{"compound": "low-density amorphous InGaZnO4 (5.24 g/cm³)", "system": "O atom (of a hydroxyl; neighbours Zn at 1.97 Å (which has 4 O), Zn at 2.17 Å (4 O), In at 2.20 Å (5 O); H at 0.970 Å; 0.97 Å from the defect) at interstitial H (charge +1; as a hydroxyl; nearest metals Zn at 2.4 Å, In at 2.6 Å, Zn at 2.6 Å, Zn at 2.8 Å and In at 2.9 Å)", "method": "r2SCAN ΔSCF", "remark": "a learned potential made the glass; without the cell's charged background, about 0.2 eV higher per unit of positive charge", "core-level O 1s binding-energy shift (relative to its element's mean in the defect-free film) [eV]": 2.18}